{"compound": "monoclinic AlIn3Ga2As2P4", "space_group": "C2", "method": "SCAN", "remark": "doubtful: it includes the strain energy of another functional's geometry", "ΔE_mix vs. I-4m2 In2GaAsP2 and I-4m2 Al2GaAsP2 [meV per atom]": 2.173}